Calculated properties

When a neutral Pt vacancy (site 4 of 7) in Ru5Pt7 (Cm) (36-atom cell) is calculated with BEEF-vdW, the density of states within about 0.4 eV of the Fermi energy is 1.094 states/eV per atom.
We ran GGA-PBEsol on monoclinic MoRh4 (C2/m) and found that its density of states within about 0.4 eV of the Fermi energy is 1.115 states/eV per atom.
When W_Cu (next to 4 Al and 4 Cu) in beta1-Cu3Al (1/24 substitution) is calculated with HSE, the density of states within about 0.4 eV of the Fermi energy is 0.275 states/eV per atom.
We ran GGA-PBEsol on Zr_La (site 1 of 2) in tetragonal CaLa5S8 (I-4) (1/10 substitution) and found that its density of states within about 0.4 eV of the Fermi energy is 0.319 states/eV per atom.
When P substituting for N (next to 1 Nb and 5 Ti) in Ti4Nb3C3N4 (I4mm) (12.5% P) is calculated with r²SCAN, the density of states within about 0.4 eV of the Fermi energy is 0.401 states/eV per atom.
We ran mBEEF on tetragonal ZrCoGe (P4/nmm) and found that its density of states within about 0.4 eV of the Fermi energy is 0.611 states/eV per atom.
When Mg_Ag (4-fold site) in tetragonal Ba2PdAg3Bi4 (P-4m2) (dopant: Mg, 8.33%) is calculated with GGA-PBEsol (remark: doubtful), the density of states within about 0.4 eV of the Fermi energy is 0.408 states/eV per atom.
We ran HISS on Vac_Zn^{×} (site 4 of 5) in tetragonal Sr2Zn7Al (P-4m2) (30-atom supercell) and found that its density of states within about 0.4 eV of the Fermi energy is 0.399 states/eV per atom.
We ran HSE06+D3(BJ) on monoclinic Sb2AsS2 (C2/m) and found that its density of states within about 0.4 eV of the Fermi energy is 0.010 states/eV per atom.
We ran r²SCAN on W_Ti in tetragonal TiNb2Pt (P42/mmc) (1/8 substitution) and found that its density of states within about 0.4 eV of the Fermi energy is 0.856 states/eV per atom.
We ran HSEsol on Vac_Sc^{×} in tetragonal Sc2ZrIr9 (P4/mmm) (24-atom supercell) and found that its density of states within about 0.4 eV of the Fermi energy is 0.608 states/eV per atom.
When cubic Rh7Al (Fm-3m) is calculated with r²SCAN+SOC, the density of states within about 0.4 eV of the Fermi energy is 0.942 states/eV per atom.